Computed values

| Compound | Space group | Functional | Result |
|---|---|---|---|
| monoclinic Pb₄SeCl₆ | Cm | r2SCAN+rVV10 | electric field gradient V_zz at Se 8.04 ×10²¹ V/m²; η_Q(Se) 0.99 |
| monoclinic RaCrF₆ | C2/m | r2SCAN+U | electric field gradient V_zz at Ra -8.24 ×10²¹ V/m²; η_Q(Ra) 0.45; electric field gradient V_zz at Cr -11.3 ×10²¹ V/m²; η_Q(Cr) 0.19; Cr NQCC (absolute value) 41.0 MHz; highest Cr NQR frequency 20.6 MHz |
| HfWSi | Pnma | r2SCAN meta-GGA | electric field gradient V_zz at Hf 7.75 ×10²¹ V/m²; η_Q(Hf) 0.30; Hf NQCC (absolute value) 632 MHz; highest Hf NQR frequency 134 MHz; electric field gradient V_zz at W -19.1 ×10²¹ V/m²; η_Q(W) 0.71 |
| hexagonal Zr₂SbAs | P6₃/mmc | r2SCAN meta-GGA | electric field gradient V_zz at Zr -2.40 ×10²¹ V/m²; η_Q(Zr) 0.00; Zr NQCC (absolute value) 10.2 MHz; highest Zr NQR frequency 3.07 MHz; electric field gradient V_zz at Sb -3.85 ×10²¹ V/m²; η_Q(Sb) 0.00 |
| BaSrZnTe3 | Pnma | r2SCAN+rVV10 | electric field gradient V_zz at Ba -4.25 ×10²¹ V/m²; η_Q(Ba) 0.23; Ba NQCC (absolute value) 24.3 MHz; highest Ba NQR frequency 12.2 MHz; electric field gradient V_zz at Sr -1.57 ×10²¹ V/m²; η_Q(Sr) 0.98 |
| Zr5FeSn3 | P63/mcm | r2SCAN meta-GGA | electric field gradient V_zz at Fe -3.16 ×10²¹ V/m²; η_Q(Fe) 0.00; electric field gradient V_zz at Sn -10.1 ×10²¹ V/m²; η_Q(Sn) 0.68 |
| tetragonal Li₂AgAsSe₄ | I4̄ | r2SCAN+rVV10 | electric field gradient V_zz at Ag -1.22 ×10²¹ V/m²; η_Q(Ag) 0.00; electric field gradient V_zz at As 0.68 ×10²¹ V/m²; η_Q(As) 0.00; As NQCC (absolute value) 5.08 MHz; highest As NQR frequency 2.54 MHz |
| tetragonal SrAg₈Ga₄ | I4/mmm | r2SCAN meta-GGA | electric field gradient V_zz at Sr -0.52 ×10²¹ V/m²; η_Q(Sr) 0.00; Sr NQCC (absolute value) 3.82 MHz; highest Sr NQR frequency 0.637 MHz; electric field gradient V_zz at Ga -2.21 ×10²¹ V/m²; η_Q(Ga) 0.08 |
| monoclinic NaV(HPO₄)₂ | C2/c | r2SCAN+U | electric field gradient V_zz at P 2.38 ×10²¹ V/m²; η_Q(P) 0.60 |
| titanium tin carbide MAX phase | - | r2SCAN meta-GGA | electric field gradient V_zz at Ti 2.31 ×10²¹ V/m²; η_Q(Ti) 0.00; Ti NQCC (absolute value) 13.8 MHz; highest Ti NQR frequency 2.95 MHz; electric field gradient V_zz at Sn -29.5 ×10²¹ V/m²; η_Q(Sn) 0.00 |
| AuSbTe | P21/c | r2SCAN+rVV10 | electric field gradient V_zz at Sb 21.1 ×10²¹ V/m²; η_Q(Sb) 0.24; Sb NQCC (absolute value) 277 MHz; highest Sb NQR frequency 82.1 MHz; electric field gradient V_zz at Te 26.5 ×10²¹ V/m²; η_Q(Te) 0.60 |
| BaRh2In2 | I4/mmm | r2SCAN meta-GGA | electric field gradient V_zz at In 1.93 ×10²¹ V/m²; η_Q(In) 0.00; In NQCC (absolute value) 36.0 MHz; highest In NQR frequency 5.99 MHz |
| triclinic C₂₂H₃₀FeO₄ | P1̄ | r2SCAN+rVV10 | electric field gradient V_zz at Fe 12.3 ×10²¹ V/m²; η_Q(Fe) 0.02 |
| La2Pt3ZnAl4 | P-4m2 | r2SCAN meta-GGA | electric field gradient V_zz at La 7.88 ×10²¹ V/m²; η_Q(La) 0.25; La NQCC (absolute value) 39.2 MHz; highest La NQR frequency 8.36 MHz; electric field gradient V_zz at Zn -3.04 ×10²¹ V/m²; η_Q(Zn) 0.00 |
| orthorhombic K₂PbI₄ | Cmmm | r2SCAN+rVV10 | electric field gradient V_zz at K -0.53 ×10²¹ V/m²; η_Q(K) 0.33; K NQCC (absolute value) 0.775 MHz; highest K NQR frequency 0.394 MHz; electric field gradient V_zz at Pb 2.87 ×10²¹ V/m²; η_Q(Pb) 0.62 |
| Ca3Pd4Al2 | C2/m | r2SCAN meta-GGA | electric field gradient V_zz at Al 3.25 ×10²¹ V/m²; η_Q(Al) 0.22; Al NQCC (absolute value) 11.5 MHz; highest Al NQR frequency 3.43 MHz |
| orthorhombic BaMgSe₂ | Pnma | r2SCAN+rVV10 | electric field gradient V_zz at Ba 4.44 ×10²¹ V/m²; η_Q(Ba) 0.65; Ba NQCC (absolute value) 25.3 MHz; highest Ba NQR frequency 13.5 MHz; electric field gradient V_zz at Mg 0.90 ×10²¹ V/m²; η_Q(Mg) 0.73 |
| rhombohedral FePt₂Ag | R3̄m | r2SCAN meta-GGA | electric field gradient V_zz at Fe -2.26 ×10²¹ V/m²; η_Q(Fe) 0.00; electric field gradient V_zz at Ag -2.90 ×10²¹ V/m²; η_Q(Ag) 0.00 |
| AgTa2S4 | P-3m1 | r2SCAN+rVV10 | electric field gradient V_zz at Ag -4.92 ×10²¹ V/m²; η_Q(Ag) 0.00; electric field gradient V_zz at Ta -5.16 ×10²¹ V/m²; η_Q(Ta) 0.00; Ta NQCC (absolute value) 396 MHz; highest Ta NQR frequency 84.8 MHz |
| tetragonal Zr₂GeAs₃ | P4̄m2 | r2SCAN meta-GGA | electric field gradient V_zz at Zr -1.53 ×10²¹ V/m²; η_Q(Zr) 0.37; Zr NQCC (absolute value) 6.50 MHz; highest Zr NQR frequency 1.90 MHz; electric field gradient V_zz at Ge -20.5 ×10²¹ V/m²; η_Q(Ge) 0.00 |
| monoclinic Zn₄Ga₅Al₂ | C2/m | r2SCAN meta-GGA | electric field gradient V_zz at Al -1.84 ×10²¹ V/m²; η_Q(Al) 0.85; Al NQCC (absolute value) 6.52 MHz; highest Al NQR frequency 1.77 MHz |
| monoclinic KTlBa₂F₈ | P2/m | r2SCAN meta-GGA | electric field gradient V_zz at K -2.82 ×10²¹ V/m²; η_Q(K) 0.23; K NQCC (absolute value) 4.11 MHz; highest K NQR frequency 2.07 MHz; electric field gradient V_zz at Tl 22.6 ×10²¹ V/m²; η_Q(Tl) 0.14 |
| trigonal BiMgInBr₆ | P3̄1c | r2SCAN+rVV10 | electric field gradient V_zz at Br -18.3 ×10²¹ V/m²; η_Q(Br) 0.88; Br NQCC (absolute value) 137 MHz; highest Br NQR frequency 76.7 MHz |
| hexagonal Sc₆CuSe₂ | P6̄2m | r2SCAN meta-GGA | electric field gradient V_zz at Cu 6.39 ×10²¹ V/m²; η_Q(Cu) 0.00; Cu NQCC (absolute value) 34.0 MHz; highest Cu NQR frequency 17.0 MHz; electric field gradient V_zz at Se -5.20 ×10²¹ V/m²; η_Q(Se) 0.00 |